Computed values

Compound & Space group & Functional & net spin moment [μB per atom] \\
\hline
Cd$_{3}$Hg$_{2}$Ti$_{3}$B$_{4}$ & P$\bar{6}$m2, No. 187 & r2SCAN & 0.00 \\
AuPO$_{4}$ & C2/c, No. 15 & HSE06 & 0.00 \\